{"formula": "Ni15PdSi8O32", "sg": "C2/m, #12", "case": "(1 1 -1) surface, same facet, different termination", "xc": "r²SCAN+U", "surface energy σ [J m⁻²]": 1.92}
{"formula": "LuTiO3Br", "sg": "C2/m, #12", "xc": "HSE06", "net spin moment [Bohr magnetons per atom]": 0.00}
{"formula": "stannite Ag2CdGeSe4", "sg": "I-42m, #121", "case": "neutral Se vacancy, Se-rich chemical potentials", "xc": "r²SCAN+rVV10", "E_form [eV]": 1.75}
{"formula": "mu-Mo6Co7", "case": "(01-12) surface", "xc": "r²SCAN", "surface energy σ [J m⁻²]": 2.79}
{"formula": "fluorite-type nickel disilicide", "xc": "revTPSS", "calculated band gap [eV]": 0.00}
{"formula": "vanadium technetium boride V3TcB4", "sg": "Pmm2, #25", "xc": "r²SCAN", "net spin moment [Bohr magnetons per atom]": 0.00}
{"formula": "Ta2V3Os", "sg": "P63/mmc", "xc": "r²SCAN", "mass density [g/cm³]": 12.91, "formation energy ΔE_cp relative to the most competing phases [meV atom⁻¹]": 19, "cohesive energy (E_coh) [eV per atom]": 6.69, "D(E_F) [per eV per atom]": 0.73}
{"formula": "Lu12Sb3PO28", "sg": "C2/m, #12", "xc": "r²SCANh", "calculated band gap [eV]": 4.57}
{"formula": "gallium bismuth phosphide Ga2BiP", "sg": "I-42d, #122", "case": "Ga self-interstitial", "xc": "the study of a defect (r²SCAN+rVV10, against HSE06's band edges)", "ΔE_f of the defect at midgap under optimal growth conditions for its formation [eV]": 1.88, "midgap interstitial formation energy E_form relative to the elemental phase [eV]": 1.88}
{"formula": "Ca16PdSi7O32", "sg": "Cm, #8", "xc": "r²SCAN", "bulk modulus B [GPa]": 96}
{"formula": "As3Se2", "sg": "R-3m, #166", "case": "(01-12) surface", "xc": "r²SCAN+rVV10", "workfunction [eV]": 4.85}
{"formula": "Hf8Zr7TaO32", "sg": "P1", "xc": "r²SCAN", "modulus of rigidity [GPa]": 108, "E-modulus [GPa]": 280}
{"formula": "Ca7CrV8O16", "sg": "P1", "xc": "HSE06", "net spin moment [Bohr magnetons per atom]": 0.00}
{"formula": "Ni3Si4", "sg": "C2/m", "xc": "r²SCAN", "net spin moment [Bohr magnetons per atom]": 0.00}
{"formula": "magnesium zinc selenide MgZn2Se3", "sg": "Imm2, #44", "xc": "r²SCAN+rVV10", "modulus of rigidity [GPa]": 24, "E-modulus [GPa]": 64}
{"formula": "AgAuSnTe3", "sg": "P21/m", "xc": "r²SCAN+rVV10", "cell volume per atom [Å^3/atom]": 26.6}
{"formula": "wurtsalt ZnZrN2", "xc": "SCAN", "net spin moment [Bohr magnetons per atom]": 0.00}
{"formula": "Zn2SiS4", "sg": "I-4, #82", "xc": "r²SCAN", "net spin moment [Bohr magnetons per atom]": 0.00}
{"formula": "calcium lanthanum selenide CaLa2Se4", "sg": "I-42d, #122", "xc": "r²SCAN", "cell volume per atom [Å^3/atom]": 26.6}
{"formula": "intermetallic CaAgBi2", "sg": "P4/nmm, #129", "xc": "r²SCAN+rVV10", "ΔE_f [eV per atom]": -0.44}
{"formula": "strontium zirconium oxide Sr4Zr4O11", "sg": "Pm, #6", "case": "Zn at an interstitial site", "xc": "r²SCAN", "voltage on addition of one Zn atom [V]": -1.86, "change in cell volume induced by one extra zinc atom [Å³]": 15.6, "change in total cell magnetisation on addition of one zinc atom [μB]": 0.00}
{"formula": "divanadium pentoxide (V2O5)", "sg": "C2/m, #12", "case": "Mn replacing vanadium", "xc": "the study of a defect (r²SCAN+rVV10, along one configuration coordinate)", "full width at half maximum of the defect emission at 300 K [eV]": 0.55, "HR factor of the defect": 7.0}
{"formula": "hafnium tantalum carbide Hf4TaC5", "sg": "R-3m, #166", "xc": "r²SCAN", "mass density [g/cm³]": 13.02, "formation energy ΔE_cp relative to the most competing phases [meV atom⁻¹]": 12, "cohesive energy (E_coh) [eV per atom]": 8.17, "D(E_F) [per eV per atom]": 0.18}
{"formula": "Ca4N2S", "sg": "Pnma, #62", "case": "(0 1 0) surface", "xc": "HSE06, as a correction to r²SCAN+rVV10", "ionization potential from the HSE06 hybrid functional [eV]": 3.16, "HSE06 electron affinity [eV]": 0.15}
{"formula": "alpha-cristobalite germanium(IV) oxide", "sg": "P41212, #92", "xc": "a fit to the RPA's screening (on r²SCAN's bands)", "inverse range of the dielectric screening [Å⁻¹]": 1.32}
{"formula": "scandium monotelluride (ScTe)", "sg": "Fm-3m, #225", "case": "non-spin-polarized", "xc": "r²SCAN", "ΔE_f [eV per atom]": -1.26}
{"formula": "Cs2TeSe2", "sg": "Cmc21, #36", "xc": "DD-r²SCANH with spin-orbit coupling", "calculated band gap [eV]": 1.99}
{"formula": "intermetallic KAuHg3", "sg": "Cmcm, #63", "xc": "r²SCAN", "net spin moment [Bohr magnetons per atom]": 0.00}
{"formula": "GdInO3", "sg": "P63/mmc", "xc": "HSE06", "calculated smallest direct gap [eV]": 3.58}
{"formula": "barium chromium oxide BaCr2O4", "sg": "Pmmn, #59", "xc": "r²SCAN", "largest atomic magnetic moment [μB]": 2.38, "J_s [T]": 0.00, "energy of the lowest non-ferromagnetic order relative to the ferromagnetic state [meV per magnetic atom]": -35}
{"formula": "manganese ruthenium gallium germanide Mn2Ru4GaGe", "sg": "R-3m, #166", "xc": "r²SCAN", "ΔE_f [eV per atom]": -0.36}
{"formula": "Bi2SeS2", "sg": "R-3m", "case": "(0001) surface", "xc": "r²SCAN", "remark": "on (0001), next to Bi and S", "kinetic barrier to dissociative adsorption of H2 gas with the r2SCAN meta-GGA [eV]": 1.584, "adsorption energy ΔE_ads of H2 dissociated into neighboring fragments, calculated with r2SCAN [eV]": 1.13}